Calculated properties

1. PdAuBi6 (R-3): optB88-vdW DOS near EF (about ±0.4 eV) 0.508 states/eV per atom
2. Rb2AgCl7 (C2/m, No. 12), (010)-oriented surface, thickness t = 13.7 Å: r2SCAN+D3(BJ)-ATM surface energy γ 0.20 J m-2
3. LaInAl (P-6m2, No. 187): HSE06 hybrid DFT calculated band gap 0.00 eV
4. FeB-type ZrGe, (001)-oriented surface, thickness t = 8.1 Å: HSE06 hybrid DFT workfunction 3.77 eV